Calculated properties

CoCp2 adsorbed on bare Cu2O(111), not dissociated, surface concentration 0.81E14 cm-2
functional: ωB97M-V//r2SCAN+rVV10
remark: not checked against measurements; partly dissociated, with a bond stretched by over 18%; a dense layer's value rather than a lone molecule's; the surface is metastable, as it has a lower form
ΔE_ads (negative means binding): -1.69 eV

beta-gallium(III) oxide [C2/m], (Fe_{Ga}–In_{Ga}) defect complex, charge +1, spin 2, on the Ga site with 6 O at a mean 2.00 Å and the Ga site with 6 O at a mean 2.00 Å, about C1 symmetry, nucleus: O with 1 Fe at 1.82 Å, 1 Ga at 1.89 Å and 1 In at 2.17 Å, 1.82 Å from the atom with the most spin
functional: DD-PBE0 on HSE06 geometries
remark: the ground state is unsure
isotropic ¹⁷O hyperfine constant A_iso: -7.25 MHz
anisotropic ¹⁷O hyperfine coupling constant b (A∥ = a + 2b): 4.63 MHz
¹⁷O quadrupole coupling constant: -5.93 MHz
spin density integrated over the atom's Voronoi cell: 0.026 electrons

CoAl [Pm-3m], in uniaxial strain normal to (110), lateral lattice held
functional: r²SCAN
remark: run without spin, though a magnetic state lies lower at the highest stress
d(Co–Al) of the most stretched bond at tensile strain ε = 0%: 2.442 Å
d(Co–Al) of the most stretched bond at tensile strain ε = 1.2%: 2.462 Å
d(Co–Al) of the most stretched bond at tensile strain ε = 3%: 2.491 Å
d(Co–Al) of the most stretched bond at tensile strain ε = 6%: 2.541 Å
d(Co–Al) of the most stretched bond at tensile strain ε = 9%: 2.591 Å
d(Co–Al) of the most stretched bond at tensile strain ε = 12%: 2.641 Å

iridium monosilicide [Pnma], MnP structure with b < a < c, sheared on the (101) plane in the [010] direction, remaining stresses relaxed to zero
functional: r²SCAN
remark: past the first instability in r2SCAN
min. optical phonon freq. (Γ point, 17.5% shear strain, imaginary if < 0): 2.42 THz

Si0.5Ge0.5(100)-(2×1), with one H on each dimer atom, etch step (*Ge)(*Si)GeF2 + HF(g) + H2O(g) → (*Ge)GeF3 + *SiH + H2O(g) (HF breaking the Ge-Si back bond, with H2O as the proton's relay; once the site has reacted with 1 HF), at the Ge that starts bonded to F at 1.75, F at 1.77, Si at 2.39 and Ge at 2.43 Å, whose 2.39 Å bond breaks, 1.22 nm² cell
functional: r2SCAN+rVV10
remark: one random arrangement of the alloy
Ge-F distance at the transition state (a bond that the reaction forms): 1.78 Å
O-H distance at the transition state (a bond that the reaction forms): 0.97 Å
Si-H distance at the transition state (a bond that the reaction forms): 1.82 Å
fluorine–hydrogen separation in the transition state for the bond that breaks: 2.48 Å
oxygen–hydrogen separation in the transition state for the bond that breaks: 1.24 Å
germanium–silicon separation in the transition state for the bond that breaks: 2.99 Å

gaseous LaCl3(py)⁺, doublet, cation of: trichloro(pyridine)lanthanum
functional: ωB97X-D3(BJ)
Hirshfeld charge q(La): 0.96 e
least positive Hirshfeld partial charge among the chlorine atoms: -0.27 e
most positive stockholder (Hirshfeld) charge of any Cl atom: -0.05 e
Hirshfeld charge of the py ligand: 0.42 e
Hirshfeld spin density on La: 0.01
lowest integrated spin density on a single Cl atom (Hirshfeld partitioning): 0.00

step Ir(acac)3* → Ir(CH3C(O)CC(CH3)O)(acac)2* + H* on the (211) face of iridium precovered by 2.2 Si atoms per nm², 1.82 nm² cell, acac: acetylacetonate
functional: r2SCAN+rVV10//rev-vdW-DF2
remark: the same calculation in rev-vdW-DF2 missed its lab check on clean surfaces' barriers; the barrier may be far too high, as the path may not begin at the reactant's lowest pose; the clean surface was searched harder than the layer
transition-state destabilisation relative to the clean surface, both energies referenced to the gas (positive = less stable): 0.72 eV

hydrolytic Ti–N bond cleavage with H3O⁺ in acidic aqueous solution (oxidised titanium nitride surface modelled as a TiF3-NHTi(OH)3 cluster), explicit solvation by 3 extra waters, 1 molar etchant, hydrolytic mechanism
functional: ωB97M-V/C-PCM//B3LYP-D4
remark: this method missed its lab check; the change with temperature is unreliable; the metal has fewer neighbors than in many solids, so may react far more easily than its film; the metal may hold too few waters; ωB97M-V's barriers on metals are below measured ones; forms with a further bridge, which can be much lower, were left out
log₁₀(k_TST/s⁻¹) per bond (80 °C, [etchant] = 1 M): 6.7
log₁₀(k_TST/s⁻¹) per bond (160 °C, [etchant] = 1 M): 7.9

(2×2) phase of fcc-site O on Pt(111) at 1/4 ML coverage, O atom (in CO; bonded to C) of the adsorbed product of the step Ru(dmbd)(CO)3 → Ru(dmbd)(CO)2* + CO* (dmbd = 2,3-dimethylbutadiene), adsorbed at an areal density of 0.94/nm²
functional: r2SCAN ΔSCF on r2SCAN+rVV10 geometries
remark: not checked against measurements; the program warned about the relaxation's electronic state; the product may have lower forms
EB(O 1s) + φ(adsorbate-free surface) − EB(O 1s of gaseous Ru(dmbd)(CO)3, site bonded to C): -0.50 eV
initial-state part of the O 1s shift (relative to O bonded to C in gaseous Ru(dmbd)(CO)3, after adding the adsorbate-free surface's work function): 1.68 eV
final-state (screening) part of the O 1s shift (relative to O bonded to C in gaseous Ru(dmbd)(CO)3, after adding the adsorbate-free surface's work function): -2.18 eV

bare Al(111), C atom (bonded to H and 2 C; one of 2 alike) of intact adsorbed CoCp(CO)2, coverage 0.91 per nm²
functional: PBEsol ΔSCF on r2SCAN+rVV10 geometries
remark: its lab check passed, but had no case like this; partly dissociated, with a bond stretched by over 18%
C 1s binding energy (referenced to the Fermi level, calibrated to one measured line): 283.89 eV

m-zirconium dioxide, Tc_{Zr} center, charge +1, spin 1, about C1 symmetry, nucleus: O with 1 Tc at 2.13 Å, 3 Zr at 2.20 to 2.31 Å and 1 O at 2.42 Å, 2.13 Å from the atom with the most spin
functional: HSE06
isotropic ¹⁷O hyperfine constant A_iso: 1.82 MHz
anisotropic ¹⁷O hyperfine coupling constant b (A∥ = a + 2b): 3.44 MHz
¹⁷O quadrupole coupling constant: -4.31 MHz
asymmetry of the EFG tensor: 0.17
spin density integrated over the atom's Voronoi cell: -0.003 electrons
local s-channel spin population (PAW-sphere projection): -0.001 electrons

ordered Hf0.5Zr0.5O2 [Pc], (W_{Hf}–H_{i}) defect complex, spin state with total moment 1 μB for defect charge 0 and 2 μB for defect charge -1, metastable form of the defect at charge -1
functional: HSE06
acceptor ionization energy (-1/0): 4.33 eV
(-1/0) level's depth below the conduction band minimum: 1.29 eV

Si3N4 on (001) silicon, N atom (bonded to 3 Si at 1.73 to 1.74 Å; 2.8 Å from the defect's centre; 3.7 Å into the amorphous Si3N4 from the other interface) at an N vacancy (charge 0; spin moment 1 μB; 4.3 Å into the amorphous Si3N4 from the interface) in a stack
functional: PBEsol ΔSCF on HSE06 geometries
remark: atoms' shifts narrowly missed their lab check; one small model of the interface; the mean of any spin-split line
defect-induced shift in the N 1s binding energy of the same atom: -0.02 eV

gas-phase dissociation Pt(OH)(acac)⁻ → Pt(OH) + acac⁻, acac: acetylacetonato
functional: ωB97M-V//ωB97X-D3(BJ)
remark: not checked against measurements
E_diss at 0 K: 2.32 eV

La2Si2O7 in non-crystalline form, reaction La-O + CH3OH → La-OCH3 + H-O of one molecule with one La-O bond, for one 2.74 Å La–O linkage taken as typical, its attacked La having 7 bonds to O and its outgoing O bridging 4 La at 94°, 105° and 133° to the linkage
functional: PBE0-D3(BJ) on r2SCAN+rVV10 geometries
remark: the same calculation in r2SCAN+rVV10 missed its lab check on reaction energies; a learned potential made the glass; other bonds change too; the search is unsure in glasses with a metal
E(product) − E(empty glass) − E(free molecule): 0.45 eV

hydroxylated m-HfO2(-111) surface with 2.3 nm⁻² terminal and 2.3 nm⁻² bridging OH, reaction O-H* + TaF5 → O-TaF4* + HF (first ligand exchange), lateral cell size 1.31 nm²
functional: r2SCAN+rVV10
post-step minus pre-step surface dipole moment per cell (outward positive, any released gas excluded): -0.43 e Å